| formula | space group | method | theoretical energy gap [eV] |
|---|---|---|---|
| Cs3Na3MgBr8 | R-3m | HSE06 | 5.10 |